PBE0-D3(BJ)/SMD//B3LYP-D4 with 12 explicit outer waters predicts that aqueous complex formation ([Co(H2O)6]^2+ + NCS^- = [Co(NCS)(H2O)5]^+ + H2O) (ligand, in any protonation state: thiocyanate) (remark: the same calculation in ωB97M-V/SMD missed its lab check; the method's mean absolute error on like measurements is 2.2 log units) has a base-10 logarithm of the binding constant K at 25 °C of 4.9.
scalar-relativistic CCSD(T) gives a neutral Si atom interacting with a neutral Pd atom in vacuum (lowest electronic state found, head-on collision, vs. center-of-mass energy) (remark: not checked against measurements) an apsis of the collision at 3000 eV of 0.3612 Å.
harmonic transition-state theory on rev-vdW-DF2 predicts that the reaction chd* → cyclo[CH2CHCHCHCHCH]* + H* on Mo/N-terminated β-Mo2N(001) (chd: 1,3-cyclohexadiene) (remark: this method missed its lab check on barriers) has a log10 of the forward rate constant in s⁻¹ at 200 °C of 7.9, a log10 of the forward rate constant in s⁻¹ at 300 °C of 8.8, a log10 of the forward rate constant in s⁻¹ at 400 °C of 9.5, a common logarithm of the rate constant of the back reaction in s⁻¹ per site, at 300 °C and unit coverages of 4.9 and a log10 of the reactive sticking coefficient at 300 °C of 0.0.
ωB97M-V/SMD//B3LYP-D4 predicts that the aqueous oxidation of the Si-H bond of Si(SiH3)3-H (a cluster model of silicon) by H2O2 with NH3 (3 further explicit waters, etchant at 1 mol/L, its parts already together, multistep oxidation) (remark: this method missed its lab check; the change with temperature is unreliable; probably too high, as this functional overestimates saddles with a long O-O bond) has an activation free energy at 80 °C (largest rise from the reactants or any earlier minimum) of 138.1 kJ mol⁻¹ and a log10 of the reaction rate per bond in 1/s from the Eyring equation at 80 °C with the preassociated etchant complex at 1 M of -7.6.
r²SCAN predicts that an O atom (bonded to 1 Ga and 2 Zn; 3.68 Å from the defect) at an O vacancy (charge 0; the missing O was bonded to 2 In and 2 Zn; nearest metals In at 1.8 Å, In at 2.2 Å, Zn at 2.5 Å and Zn at 2.6 Å) in amorphous InGaZnO4 of low density (5.24 g/cm³) (remark: not checked against measurements; a learned potential made the glass; with the core hole its sign may differ) has an O 1s binding energy shift without final-state effects, relative to the O average in the defect-free film of 0.03 eV and an initial-state O 1s core-level shift (CLS) from the same atom's binding energy in the pristine structure of -0.16 eV.
HSE06 on r2SCAN+rVV10 geometries gives rock salt ZnO with uncompensated vacancies on 4.17% of the O sites (variable-cell relaxation to zero stress, Zn48O46 supercell) (remark: this method missed its lab check) a computed band gap (counting any defect levels) of 1.20 eV.
GGA-PBEsol gives the band of the Si-O stretch of OH bonded to Si (2 modes per cell) at the reacting site before the step O-H* + HfCl4 → O-HfCl3* + HCl on Si(100)-(2×1) surface made up of H–Si–Si–OH dimers with all OH groups on one side of the row (A_cell = 1.2 nm²) (remark: not checked against measurements) an IR band intensity per simulation cell (electric field along the surface normal) of 120 km/mol.
rev-vdW-DF2 gives Al(C2H5)2Cp adsorbed on Al/Sc-terminated Al3Sc(111) a shortest bond from adsorbate Al to surface Al of 2.64 Å, a shortest adsorbate-to-substrate Al–Sc bond distance of 2.95 Å, a shortest adsorbate-to-substrate C–Sc bond distance of 2.46 Å, a shortest adsorbate-to-substrate H–Sc bond distance of 2.23 Å, a shortest adsorbate-to-substrate C–Al bond distance of 2.16 Å and a longest Al-C bond length in the adsorbate of 2.35 Å.